Calculated properties

formula, symmetry, case, functional, result
In4P3Sb, Amm2, -, DFT (r2SCAN), G_Hill 30.01 GPa; E_VRH 77.12 GPa; isotropic Poisson ratio (VRH) 0.285; Vickers hardness predicted by an empirical model 4.531 GPa; longitudinal wave speed cL in a polycrystal 4.468 km/s; aggregate shear-wave velocity VS 2.450 km/s
TiNiGePb, Pmn2₁, -, PET-OMat-S (machine-learned potential), G_Hill 29.08 GPa; E_VRH 75.91 GPa; isotropic Poisson ratio (VRH) 0.305; longitudinal wave speed cL in a polycrystal 3.476 km/s; aggregate shear-wave velocity VS 1.840 km/s; Debye temperature from elastic constants 230.8 K
Na₂Pt, P6₃/mmc, -, PET-OMat-S (machine-learned potential), G_Hill 10.65 GPa; E_VRH 28.46 GPa; elastic stiffness coefficient c11 53.14 GPa; elastic stiffness coefficient c12 34.67 GPa; elastic stiffness coefficient c13 11.32 GPa; elastic stiffness coefficient c33 47.14 GPa
Ti₅RuAlC₃, R3m, -, MACE-MPA-0 (machine-learned potential), G_Hill 86.44 GPa; E_VRH 222.3 GPa; elastic stiffness coefficient c11 340.1 GPa; elastic stiffness coefficient c12 119.0 GPa; elastic stiffness coefficient c13 95.23 GPa; elastic stiffness coefficient c33 272.5 GPa
TiCr₂NbO₈, Cmmm, -, PET-OMat-S (machine-learned potential), G_Hill 93.61 GPa; E_VRH 243.1 GPa; isotropic Poisson ratio (VRH) 0.298; longitudinal wave speed cL in a polycrystal 8.303 km/s; aggregate shear-wave velocity VS 4.451 km/s; Debye temperature from elastic constants 667.1 K
TiSiC2, P3m1, -, PET-OMAD-S (machine-learned potential), G_Hill 76.21 GPa; E_VRH 200.5 GPa; elastic stiffness coefficient c11 324.9 GPa; elastic stiffness coefficient c12 109.9 GPa; elastic stiffness coefficient c13 103.8 GPa; elastic stiffness coefficient c33 342.3 GPa
ordered Sc₀.₆In₀.₄N, I4/mmm, -, MACE-MPA-0 (machine-learned potential), G_Hill 111.8 GPa; E_VRH 275.2 GPa; elastic stiffness coefficient c11 348.9 GPa; elastic stiffness coefficient c12 65.66 GPa; elastic stiffness coefficient c13 111.7 GPa; elastic stiffness coefficient c33 261.7 GPa
Al₂CO (aluminum monoxycarbide), Ima2, -, SevenNet-l3i5+D3(BJ) (machine-learned potential), G_Hill 73.88 GPa; E_VRH 194.1 GPa; maximum phonon frequency at Γ (simulation cell) 802.2 1/cm; energy difference ΔE with respect to the R3m ordered configuration -68.53 meV atom⁻¹
rutile-type magnesium hydride, -, -, DFT (LDA), G_Hill 33.71 GPa; E_VRH 84.01 GPa; elastic stiffness coefficient c11 71.72 GPa; elastic stiffness coefficient c12 45.46 GPa; elastic stiffness coefficient c13 33.47 GPa
InAlBi2, R3m, on the lattice of InAlSb2, PET-MAD-S 1.6 (machine-learned potential), G_Hill 19.89 GPa; E_VRH 53.67 GPa; elastic stiffness coefficient c11 89.70 GPa; elastic stiffness coefficient c12 46.03 GPa; elastic stiffness coefficient c13 40.84 GPa; elastic stiffness coefficient c33 98.35 GPa
HfZrW₂Mo₂, Imm2, -, PET-MAD-S 1.6 (machine-learned potential), G_Hill 81.96 GPa; E_VRH 212.3 GPa
FeCo2Pd, P4mm, -, EAM (force field), G_Hill 51.24 GPa; E_VRH 139.9 GPa; elastic stiffness coefficient c11 249.6 GPa; elastic stiffness coefficient c12 114.5 GPa; elastic stiffness coefficient c13 163.0 GPa; elastic stiffness coefficient c33 179.9 GPa
YNbSi4, I4/mmm, -, MACE-MPA-0 (machine-learned potential), G_Hill 60.13 GPa; E_VRH 147.5 GPa; elastic stiffness coefficient c11 157.0 GPa; elastic stiffness coefficient c12 37.30 GPa; elastic stiffness coefficient c13 68.39 GPa; elastic stiffness coefficient c33 150.3 GPa
Ir₃Co₅Si₈, Cm, -, MACE-MPA-0 (machine-learned potential), G_Hill 79.07 GPa; E_VRH 206.6 GPa
ZrGeSi₂O₈, P1, -, rigid-ion Morse (force field), G_Hill 18.89 GPa; E_VRH 31.87 GPa; maximum phonon frequency at Γ (simulation cell) 1060 1/cm; configurational energy relative to the ordered C2 structure containing 100% unlike pairs -7.166 meV atom⁻¹
InS (indium monosulfide), P6₃/mmc, at 2 GPa, PBE+D3(BJ), G_Hill 20.03 GPa; E_VRH 52.23 GPa; elastic stiffness coefficient c11 82.25 GPa; elastic stiffness coefficient c12 33.84 GPa; elastic stiffness coefficient c13 24.99 GPa